{"formula": "bare platinum(111)", "case": "reaction HfCl4 → HfCl3* + Cl* at a full inhibitor layer of ethanol (bound by EtOH → C2H5O* + ½ H2; 4.2 per nm²), less one molecule per cell,, 1.67 nm² supercell, gas pressure 10 Pa", "xc": "transition-state theory on rev-vdW-DF2//r2SCAN+rVV10", "remark": "not checked against measurements; a lower path may exist; from a constrained structure, not a true saddle; the inhibitors move aside, over an unknown barrier; with estimated vibrations", "Arrhenius activation energy of the reaction from the adsorbed state at 250 °C [eV]": 0.76, "lg(k/s⁻¹) for the reaction starting from the adsorbed state, 250 °C": 5.8, "log kb (base 10, backward reaction, s⁻¹) at 250 °C": 11.8, "log10 of the forward turnover frequency in s⁻¹ at 250 °C, neglecting the reverse reaction": 4.1}
{"formula": "bare ruthenium(0001)", "case": "reaction [C2H2N3]H* + HfCp(NMe2)3 → [C2H2N3]Hf(C5H5)(NMe2)2* + HNMe2 (HfCp(NMe2)3 = (cyclopentadienyl)tris(dimethylamido)hafnium) at a full inhibitor layer of 1,2,4-triazole (bound by triazole → C2H3N3*; 3.8 per nm²), less one molecule per cell,, 1.57 nm² supercell, gas pressure 10 Pa", "xc": "transition-state theory on r2SCAN+rVV10", "remark": "not checked against measurements; an unconfirmed saddle; with estimated vibrations", "Arrhenius activation energy of the reaction from the adsorbed state at 250 °C [eV]": 0.01, "log10 of the first-order pre-exponential factor for reaction of the adsorbed species in s⁻¹ at 250 °C": 8.4, "lg(k/s⁻¹) for the reaction starting from the adsorbed state, 250 °C": 8.2, "log kb (base 10, backward reaction, s⁻¹) at 250 °C": 6.6, "log10 γ (γ = reaction probability per collision) at 250 °C": -0.2}
{"formula": "amorphous Al2O3 with 7.2 OH/nm²", "case": "reaction O-H* + APTES → O-Si(OEt)2(C3H8N)* + EtOH (APTES = (3-aminopropyl)triethoxysilane), 1.11 nm² supercell, gas pressure 10 Pa", "xc": "transition-state theory on rev-vdW-DF2//r2SCAN+rVV10", "remark": "this method missed its lab check on sticking probabilities; crowded by its periodic images; one patch of a glass that a learned potential made; the slab has a lower form", "Arrhenius activation energy of the reaction from the adsorbed state at 250 °C [eV]": 1.11, "lg(k/s⁻¹) for the reaction starting from the adsorbed state, 250 °C": 1.2, "log kb (base 10, backward reaction, s⁻¹) at 250 °C": -3.0, "log10 γ (γ = reaction probability per collision) at 250 °C": -1.4}
{"formula": "amorphous SiO2 with 4.1 OH/nm²", "case": "reaction O-H* + Hf(OtBu)4 → O-Hf(OtBu)3* + tBuOH (Hf(OtBu)4 = tetrakis(tert-butoxo)hafnium) at a full inhibitor layer of trimethoxy(propyl)silane (bound by Si(nPr)(OMe)3 + H* → SiC5H13O2* + CH4O; 2.8 per nm²), 1.45 nm² supercell, gas pressure 10 Pa", "xc": "transition-state theory on r2SCAN+rVV10", "remark": "not checked against measurements; from a constrained structure, not a true saddle; one patch of a glass that a learned potential made; the slab has a lower form; with estimated vibrations", "Arrhenius activation energy of the reaction from the adsorbed state at 250 °C [eV]": 4.56, "log10 of the first-order pre-exponential factor for reaction of the adsorbed species in s⁻¹ at 250 °C": 8.7, "lg(k/s⁻¹) for the reaction starting from the adsorbed state, 250 °C": -35.2, "log10 γ (γ = reaction probability per collision) at 250 °C": -48.6}
{"formula": "amorphous HfO2 with 6.7 OH/nm²", "case": "reaction O-H* + RuCpEt(CO)2 → O-RuEt(CO)2* + CpH (RuCpEt(CO)2 = dicarbonyl(cyclopentadienyl)(ethyl)ruthenium), 1.19 nm² supercell, gas pressure 10 Pa", "xc": "transition-state theory on rev-vdW-DF2//r2SCAN+rVV10", "remark": "this method missed its lab check on sticking probabilities; a higher saddle may lie on the way; one patch of a glass that a learned potential made", "Arrhenius activation energy of the reaction from the adsorbed state at 250 °C [eV]": 1.27, "lg(k/s⁻¹) for the reaction starting from the adsorbed state, 250 °C": 0.2, "log kb (base 10, backward reaction, s⁻¹) at 250 °C": 8.1, "log10 γ (γ = reaction probability per collision) at 250 °C": -10.9}
{"formula": "Cu2O(100) with 5.6 bridging OH per nm² (a model of copper's native oxide)", "case": "reaction C4H9S* + H2O → BuSH + OH* at a full inhibitor layer of butanethiol (bound by BuSH + OH* → C4H9S* + H2O; 5.6 per nm²), 1.43 nm² cell, gas at 10 Pa", "xc": "transition-state theory on r2SCAN+rVV10", "remark": "this method missed its lab check on layers' densities and losses", "Arrhenius activation energy of the reaction from the adsorbed state at 250 °C [eV]": 1.75, "log10 of the first-order pre-exponential factor for reaction of the adsorbed species in s⁻¹ at 250 °C": 9.7, "lg(k/s⁻¹) for the reaction starting from the adsorbed state, 250 °C": -7.2, "log10 γ (γ = reaction probability per collision) at 250 °C": -19.9}
{"formula": "amorphous Si3N4 with 4.3 NH2 and 4.3 NH per nm²", "case": "reaction N-H* + Hf(NMe2)4 → N-Hf(NMe2)3* + HNMe2 (Hf(NMe2)4 = tetrakis(dimethylamido)hafnium) at a full inhibitor layer of HCOOH (bound by HCOOH + NH2* → CHO2* + NH3; 4.3 per nm²), 1.16 nm² cell, gas at 10 Pa", "xc": "transition-state theory on HSE06-D3(BJ)//r2SCAN+rVV10", "remark": "not checked against measurements; an unconfirmed saddle; its edge-sharing tetrahedra may be unusually reactive; one patch of a glass that a learned potential made; the slab has a lower form; with estimated vibrations", "Arrhenius activation energy of the reaction from the adsorbed state at 250 °C [eV]": 0.67, "lg(k/s⁻¹) for the reaction starting from the adsorbed state, 250 °C": 6.6, "log kb (base 10, backward reaction, s⁻¹) at 250 °C": 7.0, "log10 γ (γ = reaction probability per collision) at 250 °C": -5.4}
{"formula": "bare tungsten(110)", "case": "reaction Hf(NMe2)4 → C8H23HfN4* + H* (by C-H scission; Hf(NMe2)4 = tetrakis(dimethylamido)hafnium) at a full inhibitor layer of butanethiol (bound by BuSH → C4H9* + S* + ½ H2; 2.7 per nm²), less one molecule per cell,, 1.48 nm² supercell, gas pressure 10 Pa", "xc": "transition-state theory on r2SCAN+rVV10", "remark": "not checked against measurements; an unconfirmed saddle; with estimated vibrations", "Arrhenius activation energy of the reaction from the adsorbed state at 250 °C [eV]": 0.55, "log10 of the first-order pre-exponential factor for reaction of the adsorbed species in s⁻¹ at 250 °C": 13.1, "lg(k/s⁻¹) for the reaction starting from the adsorbed state, 250 °C": 7.8, "log kb (base 10, backward reaction, s⁻¹) at 250 °C": 5.3, "log10 γ (γ = reaction probability per collision) at 250 °C": -3.9}
{"formula": "bare (100) face of TiN", "case": "reaction [C6H13S]* + Ru(tmm)(CO)3 → [C6H13S]Ru(tmm)(CO)2* + CO (Ru(tmm)(CO)3 = tricarbonyl(trimethylenemethane)ruthenium) at a full inhibitor layer of hexanethiol (bound by HexSH → C6H13S* + ½ H2; 5.6 per nm²), 1.78 nm² supercell, gas pressure 10 Pa", "xc": "transition-state theory on rev-vdW-DF2//r2SCAN+rVV10", "remark": "not checked against measurements; from a constrained structure, not a true saddle; its electronic state is in doubt; with estimated vibrations", "Arrhenius activation energy of the reaction from the adsorbed state at 250 °C [eV]": 6.87, "lg(k/s⁻¹) for the reaction starting from the adsorbed state, 250 °C": -54.9}
{"formula": "clean C54-TiSi2(001) surface", "case": "reaction Ru(dmbd)(CO)3 → Ru(dmbd)(CO)2* + CO* (Ru(dmbd)(CO)3 = tricarbonyl(2,3-dimethylbutadiene)ruthenium), 1.57 nm² supercell, gas pressure 10 Pa", "xc": "transition-state theory on optB88-vdW//r2SCAN+rVV10", "remark": "r2SCAN+rVV10 missed its lab check on sticking probabilities; other bonds change too; the slab has a lower form", "Arrhenius activation energy of the reaction from the adsorbed state at 250 °C [eV]": 0.42, "lg(k/s⁻¹) for the reaction starting from the adsorbed state, 250 °C": 8.3, "log kb (base 10, backward reaction, s⁻¹) at 250 °C": 8.2, "log10 of the forward turnover frequency in s⁻¹ at 250 °C, neglecting the reverse reaction": 4.1}
{"formula": "bare copper(111)", "case": "reaction Ru(EtCp)2 → C14H17Ru* + H* (by C-H scission; Ru(EtCp)2 = bis(ethylcyclopentadienyl)ruthenium) at a full inhibitor layer of 1-hexyne (bound by BuCCH → C6H9* + ½ H2; 6.1 per nm²), less one molecule per cell,, 1.48 nm² supercell, gas pressure 10 Pa", "xc": "transition-state theory on rev-vdW-DF2//r2SCAN+rVV10", "remark": "not checked against measurements; the inhibitors move aside, over an unknown barrier; with estimated vibrations", "Arrhenius activation energy of the reaction from the adsorbed state at 250 °C [eV]": 2.46, "lg(k/s⁻¹) for the reaction starting from the adsorbed state, 250 °C": -9.8, "log kb (base 10, backward reaction, s⁻¹) at 250 °C": 7.0, "log10 γ (γ = reaction probability per collision) at 250 °C": -23.1}
{"formula": "bare cobalt(0001)", "case": "reaction Ru(tmm)(CO)3 → C7H5O3Ru* + H* (by C-H scission; Ru(tmm)(CO)3 = tricarbonyl(trimethylenemethane)ruthenium) at a full inhibitor layer of acetylacetone (enol) (bound by Hacac → C5H7O2* + ½ H2; 2.7 per nm²), 1.47 nm² supercell, gas pressure 10 Pa", "xc": "transition-state theory on rev-vdW-DF2//r2SCAN+rVV10", "remark": "not checked against measurements; an unconfirmed saddle; the inhibitors move aside, over an unknown barrier; the top may be a constrained point on the way into the layer; with estimated vibrations", "Arrhenius activation energy of the reaction from the adsorbed state at 250 °C [eV]": 1.64, "lg(k/s⁻¹) for the reaction starting from the adsorbed state, 250 °C": -3.6, "log kb (base 10, backward reaction, s⁻¹) at 250 °C": 9.3, "log10 γ (γ = reaction probability per collision) at 250 °C": -19.4}